Computed values

Compound & Symmetry & System & Theory & Remark & Total energy with respect to the C2/m structure (form 1) [meV per atom] \\
\hline
α-gold monoselenide & C2/m, monoclinic & initial symmetry C2/m, configuration 2 & DFT (PBE) & doubtful: it includes the strain energy of another functional's geometry & -6.52 \\
BiI (bismuth(I) iodide) & F-43m, cubic & - & DFT-LDA & doubtful: it includes the strain energy of another functional's geometry & 883.9 \\